{"compound": "interstitial C at the asymmetric 48.9° Σ51 (1 -4 0)/(-10 -2 7) grain boundary in bcc Mo", "system": "site ranked 104 of 123 from the most stable by a learned potential, 0.81 solute atoms per nm²", "method": "RPBE", "remark": "not checked against measurements", "binding energy relative to the solute's most stable bulk Mo site, negative when bound [eV]": -0.14}